formula	space group	system	functional	remark	result	lab value
monoclinic ordered Pt3Ge1.5Si0.5	C2/m	-	optB88-vdW	-	N(E) within ~0.4 eV of EF 0.362 states/eV per atom	-
tetragonal Hf3MoRu2	P4/mmm	(1 1 0) slab, 11.4 Å thin film	r²SCAN	-	N(E) within ~0.2 eV of EF 0.897 states/eV per atom	-
orthorhombic ScPtZn	Cmcm	neutral native Pt interstitial, 36-atom supercell	r²SCAN	-	maximum change in position of a host atom 1.174 Å	-
triclinic Zn2Sn2PBi2Sb	P1	-	LDA	doubtful: it includes the strain energy of another functional's geometry	energy of mixing ΔE_mix (reference states: Zn2Sn2PSb3 and Zn2Sn2PBi3, both in space group C2) -0.639 meV/atom	-
α-WO3	P4/ncc	substitutional Zn on the W site, sublattice concentration 1/8	r2SCAN+rVV10	-	theoretical widest DOS gap near the Fermi level EF 1.235 eV; theoretical ε(lowest unoccupied) − ε(highest occupied) 0.000 eV	undoped WO3 (γ, monoclinic I): band gap = 2.6 eV (298 K)
tetragonal Nb2Ni	I4/mcm	-	HSEsol	-	theoretical bandgap 0.00 eV	-
tetragonal FeCo2Pt3Ni2	P4mm	substitutional Au on the Co site (next to 4 Co and 8 Pt), with 25% gold	PBEsol+DMFT	-	largest local d moment surviving at long times in the paramagnet 2.524 μB; maximum instantaneous local moment of a d shell 2.756 μB	-
tetragonal Pd3AgCu2	P4/mmm	neutral H at an interstitial site, vs. pure elements, 24 atoms/cell	PET-OMat-S (machine-learned potential)	-	ΔEf -0.09 eV	-
monoclinic HgAlGaSe2	C2/m	-	r²SCAN	-	vL (polycrystal) 2.489 km s⁻¹; isotropic aggregate VS 1.391 km s⁻¹; θD from the mean sound velocity 152.0 K	-
Hg6SeTe5	P2	Cl substituting for Te (site 1 of 3), 1 in 10	r²SCAN	-	cell length a 7.934 Å; b-axis length 4.622 Å; cell length c 10.34 Å; ⟨dNN⟩ (dopant site, 4-fold coordination) 3.237 Å; change in cell volume per atom -1.739 %	-
monoclinic Cd3Zn2TeSe4	Cm	-	r2SCAN+D3(BJ)-ATM	-	cell volume per atom 26.9 Å3/atom	-
Nb4W5Mo	P4/mmm	-	r²SCAN	-	N(E) within ~0.4 eV of EF 0.555 states/eV per atom	-
hexagonal BaCuBi	P-6m2	(11-20) slab, 4.6 Å thin film	r2SCAN+SOC	-	ionization energy 3.11 eV	-
tetragonal WPt5Zn4	P4/mmm	(1 0 1) slab, 8.3 Å thin film	HSE03	-	theoretical bandgap 0.00 eV	-
cubic CoPSe	P2_13	neutral Co antisite on the Se site, 48-atom supercell	AM05	-	theoretical ε(lowest unoccupied) − ε(highest occupied) 0.000 eV	-
Ru4Sb3AsS4	P1	-	HSE	-	energy of mixing ΔE_mix (reference states: RuAsS and RuSbS, both in space group P21) 10.63 meV/atom	-
tetragonal ZrTaRu	I4mm	(1 1 0) slab, 11.3 Å thin film	HSE	-	work function φ 4.09 eV	-
CsNa2F3	Immm	Br substituting for F (6-fold site), 1 in 15	GGA-PBEsol	-	⟨dNN⟩ (dopant site, 2-fold coordination) 2.760 Å; change in cell volume per atom 7.569 %	-
trigonal Zr5TiN6	P-3m1	neutral O at an interstitial site, 36-atom supercell	r²SCAN	-	maximum change in position of a host atom 0.314 Å	-
Zr4Co	Ibam	(110) surface, 10.9 Å film	r²SCAN	-	mean NN distance 2.631 Å; film thickness (nucleus to nucleus) 9.777 Å; min. internuclear distance 2.335 Å	-
Hf3Fe2Cu	P4/mmm	Pt substituting for Fe, 1 in 8	GGA-PBEsol	-	cell length a 3.126 Å; cell length c 9.615 Å; ⟨dNN⟩ (dopant site, 8-fold coordination) 2.762 Å; change in cell volume per atom 1.874 %	-
SnMoO4	I41md	(110) surface, 4.7 Å film	r²SCAN	not the ground state	maximum local spin moment 0.000 μB	-
CaYCuTe3	P21/m	-	GGA-PBEsol	without LO-TO splitting	top zone-centre optical mode 189 cm^-1	-
cubic Pd3In7	Im-3m	substitutional As on the Pd site, sublattice concentration 1/12	rev-vdW-DF2	doubtful	N(E) within ~0.4 eV of EF 0.268 states/eV per atom	-